Computed values

| compound | symmetry | system | method | remark | result | expt. |
|---|---|---|---|---|---|---|
| Al4CuRu | P3m1 | - | HSE | - | density of states within about 0.2 eV of the Fermi energy 0.450 states/eV per atom | - |
| B3AlAsSb3 | P3m1 | - | GGA-PBEsol | - | density of states within about 0.2 eV of the Fermi energy 0.212 states/eV per atom | - |
| AuLi2As | P6_3/mmc | - | LDA | - | theoretical band gap 0.0 eV | - |
| SnNi2Rh | P4/mmm | - | r²SCAN | - | net spin moment 0.3 Bohr magnetons per atom | - |
| Zn2HgTe3 | Imm2 | - | DD-r²SCANH | - | theoretical band gap 1.4 eV | - |
| BiAgBaSr | F-43m | - | GGA-PBEsol | without LO-TO splitting | highest optical phonon frequency at Γ 100 cm⁻¹ | - |
| NbCuO3 | C2/m | +0.8% equibiaxial strain in (001) | DD-r²SCANH | - | theoretical band gap 2.4 eV | unstrained NbCuO3 (monoclinic, C2/m): band gap = 2.0 eV |
| MgBaO2 | P4/nmm | - | GGA-PBEsol | doubtful | hole effective mass m_h* harmonically averaged over directions 1.498 m₀ | - |